Simulation summary

| Compound | Symmetry | System | Theory | Remark | Largest shift of a host atom [Å] |
|---|---|---|---|---|---|
| LiCrP2O7 | P21 | neutral O vacancy (site 1 of 7), 44-atom cell | r2SCAN | - | 0.278 |
| monoclinic ScSeS | C2/m, No. 12 | neutral H in an interstitial position (Hᵢ), calculated in a cell of 36 atoms | r2SCAN | - | 0.231 |
| La5Zn3 | P4/mmm | neutral Zn interstitial, 32-atom cell | r2SCAN | - | 0.864 |
| orthorhombic Cu₂SiSe₃ | Imm2, No. 44 | neutral Ar in an interstitial position (Arᵢ), calculated in a cell of 30 atoms | r2SCAN | - | 1.063 |
| rhombohedral Co₃IrHf₄ | R3̄m, No. 166 | neutral Co antisite on the Ir site (Co_Ir), calculated in a cell of 32 atoms | r2SCAN | - | 0.035 |
| orthorhombic ordered Hf₀.₅Ti₀.₅WO₄ | Cmm2, No. 35 | neutral H in an interstitial position (Hᵢ), calculated in a cell of 24 atoms | r2SCAN | - | 0.380 |
| triclinic ordered Ga₀.₁₂₅Al₀.₈₇₅P₀.₅As₀.₅ | P1, No. 1 | neutral O in an interstitial position (Oᵢ), calculated in a cell of 32 atoms | r2SCAN | - | 0.443 |
| monoclinic Sc₈C₂O | C2/m, No. 12 | neutral C self-interstitial (Cᵢ), calculated in a cell of 33 atoms | r2SCAN | - | 0.109 |
| rhombohedral HfGa₂MgO₆ | R3, No. 146 | neutral Cu in an interstitial position (Cuᵢ), calculated in a cell of 40 atoms | r2SCAN | - | 0.323 |
| GaAl6P2As5 | Imm2 | neutral Al interstitial, 28-atom cell | r2SCAN | - | 1.703 |
| cubic OsNbSb | F4̄3m, No. 216 | neutral Os self-interstitial (Osᵢ), calculated in a cell of 24 atoms | r2SCAN | - | 0.091 |
| trigonal La₂H₂Cl₃I | P3m1, No. 156 | neutral La self-interstitial (Laᵢ), calculated in a cell of 32 atoms | r²SCAN+D3(BJ) | doubtful: the cells may differ in a second way, such as a distortion that only some of them made, so their differences needn't come from the stated change | 1.478 |